GaAl2P3 in I-4m2, biaxial ε∥ = -2%, (100) plane by rSCAN → hole mass (harmonic mean over directions) 0.336 m_e, energy relative to the unstrained cell 10.20 meV/atom, mean in-plane stress, positive in tension -3.971 GPa
MgSiO3 in R32, uniaxial strain ε = +1.2% along [1-100] by PBEsol+D3 (remark: doubtful) → hole mass (harmonic mean over directions) 2.622 m_e
SnGeSi2O8 in P3, biaxial ε∥ = +2.4%, (0001) plane by r2SCAN → hole mass (harmonic mean over directions) 2.588 m_e, energy relative to the unstrained cell 2.911 meV/atom, mean in-plane stress, positive in tension 1.311 GPa
NaCrSe2 in C2/m by PBE (remark: not the ground state) → hole mass (harmonic mean over directions) 0.499 m_e, largest spin moment on one atom 2.813 μB; vs expt.: NaCrSe2 (R-3m): ordered moment 2.3 μB (for Cr, neutron diffraction)